First-principles data

* substitutional Cl at the O site in low-density amorphous InGaZnO4 (ρ = 5.24 g/cm³), at an O site originally bonded to Ga at 1.86 Å, Ga at 1.90 Å, Zn at 2.03 Å, Zn at 2.27 Å: HSE06 (relaxed in HSE06) (remark: a learned potential made the glass; not checked against measurements; one site in one model) O-vacancy filling reaction energy vs. ½Cl2 (q_empty = 0, q_filled = +1, E_F at CBM, favorable below zero) -1.97 eV, O-vacancy filling reaction energy vs. ½Cl2 (q_empty = +2, q_filled = +1, E_F at CBM, favorable below zero) -1.65 eV